Computed values

At the rev-vdW-DF2 level, adsorbed CH3NC(CH2)NCH on Ru(10-11) shows a shortest bond from adsorbate C to surface Ru of 2.05 Å, a shortest bond from adsorbate N to surface Ru of 2.04 Å, a longest C-N bond length within the adsorbate of 1.48 Å and a C-C bond length within the adsorbate of 1.43 Å.